We ran r²SCAN + SOC on BaCo2N2 (I4/mcm) and found that its orbital moments (spins along b, Co) is 0.029 μB and its orbital moments (spins along c, Co) is 0.020 μB.
We ran r²SCAN with HSE06 band edges on a K antisite on the Au site (K_{Au}) in KAu(IO3)4 (C2) and found that its transition level above valence band (0/-2) is 1.85 eV and its transition level below conduction band (0/-2) is 1.89 eV.
When the 197Au Mössbauer spectrum of AuSn (Cmcm) is calculated with r2SCAN, the quadrupole splitting (Au) is 0.34 mm/s, the field gradient Vzz (Au) is 3.14 ×10²¹ V/m² and the field gradient's asymmetry (Au) is 0.22.
We ran r2SCAN on BaMnPF (P4/nmm) and found that its Neel temperature is 229 K, its mean field temperature is 1070 K, its magnon bandwidth is 126 meV and its fastest magnon speed is 32 km/s.
When As on Sc's site in zircon-type ScAsO4 (I41/amd) (in the growth that favours it most) is calculated with r²SCAN with HSE06 band edges (remark: further charges may be stable), the formation energy with Fermi level at valence band top (charge +1) is 0.06 eV.
When CoIn2Sn (Cmcm) is calculated with r²SCAN + SOC, the orbital moments (spins along b, Sn) is 0.003 μB and the orbital moments (spins along a, Sn) is -0.001 μB.
We ran r²SCAN + SOC on V2Fe2Co (Cmcm) and found that its magnetic anisotropy constant is 0.21 MJ/m³, its magnetic anisotropy energy is 0.016 meV per magnetic atom, its magnetic anisotropy field is 0.63 T, its magnetic hardness parameter is 0.61 and its bound on the energy product is 143 kJ/m³.
We ran GW (G₀W₀@r²SCAN) on λ-lanthanum borate and found that its theoretical band gap is 7.52 eV.
We ran HSE06 on a complex of Be on the B site and C on the As site (Be_{B}–C_{As}) in zinc-blende boron arsenide and found that its binding energy (positive if they attract) (Be_B(-1) + C_As(-1) + 2 h⁺ → Be_B–C_As(0)) is 0.46 eV.
We ran r²SCAN + SOC on Sc6MnSn2 (P-62m) and found that its magnetic anisotropy constant is -0.025 MJ/m³ and its magnetic anisotropy energy is -0.032 meV per magnetic atom.
When positive charge carriers (holes) in β-barium tetraborate is calculated with HSE06 + SOC, the highest power factor over relaxation time (600 K) is 18 ×10¹⁰ W/(m K² s) and the highest power factor over relaxation time (900 K) is 20 ×10¹⁰ W/(m K² s).
When C11H8N4 (P21/m) is calculated with r²SCAN+rVV10 shifted to the HSE06 gap, the refractive index at 589 nm is 2.74 and the birefringence at 589 nm is 3.101.
When Au-197 Mossbauer data on Ni5AuAl6 (Cmmm) is calculated with r2SCAN, the quadrupole splitting (Au) is -0.24 mm/s, the field gradient Vzz (Au) is -2.19 ×10²¹ V/m² and the field gradient's asymmetry (Au) is 0.50.
We ran r2SCAN on KPtIO6 (P312) and found that its rms displacement at 298 K (K, c) is 0.105 Å, its rms displacement at 298 K (K, perpendicular to c) is 0.135 Å, its rms displacement at 298 K (Pt, c) is 0.090 Å, its rms displacement at 298 K (Pt, perpendicular to c) is 0.062 Å, its rms displacement at 298 K (I, c) is 0.090 Å and its rms displacement at 298 K (I, perpendicular to c) is 0.063 Å.
We ran HSE06 + SOC on free carriers (electrons) in Bi2Sb2Te3Se3 (R3m) and found that its highest power factor over relaxation time (with a coefficient of at least 100 microvolt per K, 600 K) is 3.3 ×10¹⁰ W/(m K² s) and its highest power factor over relaxation time (with a coefficient of at least 100 microvolt per K, 900 K) is 7.2 ×10¹⁰ W/(m K² s).
We ran GW (G₀W₀@HSE06) on Ag2CdSnTe2Se2 (Fmm2) and found that its theoretical band gap is 0.71 eV.
When Pd12PtCu6 (R-3) is calculated with r2SCAN, the field gradient Vzz (Pt) is -3.82 ×10²¹ V/m² and the field gradient's asymmetry (Pt) is 0.00.
When Ca5Sn2As (I4/mcm) is calculated with r2SCAN, the electrons per atom (filled shells, As 4p) is 4.9 and the band centre from the valence band top (filled shells, As 4p) is -2.10 eV.
We ran r²SCAN+rVV10 on Co2Al9(001) (P21/c)/SiC(100) (F-43m) and found that its shortest distance across is 2.00 Å.
When free carriers (electrons) in AuAlSe2 (P42/m) is calculated with HSE06 + SOC, the highest power factor over relaxation time (300 K) is 13 ×10¹⁰ W/(m K² s), the highest power factor over relaxation time (600 K) is 38 ×10¹⁰ W/(m K² s) and the highest power factor over relaxation time (900 K) is 67 ×10¹⁰ W/(m K² s).
When Mn2NbGa (P4/mmm) is calculated with r²SCAN + SOC, the orbital moments (spins along c, Mn) is 0.006 μB, the orbital moments (spins along c, Nb) is -0.016 μB, the orbital moments (spins along c, Ga) is -0.001 μB, the orbital moments (spins along a, Mn) is 0.009 μB and the orbital moments (spins along a, Ga) is -0.002 μB.
We ran r²SCAN + SOC on positive charge carriers (holes) in Ba3Bi2O6 (P-1) (remark: The holes are so heavy that they may hop rather than move in bands, which the calculation assumes) and found that its highest power factor over relaxation time (300 K) is 3.6 ×10¹⁰ W/(m K² s), its highest power factor over relaxation time (600 K) is 3.9 ×10¹⁰ W/(m K² s) and its highest power factor over relaxation time (900 K) is 4.3 ×10¹⁰ W/(m K² s).
We ran HSE06 on tetragonal iron(II) sulfide(001) surface (S termination above 2 Fe, from the bulk band edges) and found that its surface ionization energy is 5.98 eV.
When Ba3Ir4Zn4 (I-43m) is calculated with r2SCAN, the field gradient Vzz (Ir) is -26.9 ×10²¹ V/m² and the field gradient's asymmetry (Ir) is 0.00.
When AgBiSeS (P63mc) is calculated with r²SCAN+rVV10 and r²SCAN, the electron polaron mass is 0.20 m_e.
We ran r2SCAN on a neutral Ti-site vacancy (v_{Ti}) in Ti2V2C3 (C2/m) (Ti-rich limit) (remark: ends as V on Ti's site beside a vacancy of V) and found that its defect formation energy is 5.22 eV.
We ran r²SCAN+rVV10 with HSE06 band edges on single-layer Bi2Se3 on a NiSi2(111) electrode (remark: this method failed a lab check: a barrier's change between two contacts, against spectra) and found that its electron barrier is -0.931 eV.
When BiAuSeS (R3m) is calculated with r²SCAN and r²SCAN+rVV10 (remark: signs depend on the cell's orientation), the ions' part of the Pockels coefficient (r51) is 0.05 pm/V.
We ran r²SCAN+rVV10 on Cu3VS4(100) (P-43m)/KPrO2(10-14) (R-3m) and found that its work of separation is 0.89 J/m² and its interface dipole is 2.16 eV.
When ZnNiP4O12 (C2/c) (300 K) is calculated with r²SCAN+U, the frequency below which heat is carried (90%) is 185 cm-1.
When a H interstitial defect (H_{i}) in Cu2InBSe4 (I-4) is calculated with HSE06, the transition level above valence band (+1/-1) is 0.66 eV and the transition level below conduction band (+1/-1) is 1.06 eV.
We ran r2SCAN on Nb2Co7 (Fmmm) (remark: without LO-TO splitting) and found that its top optical phonon is 383 cm-1.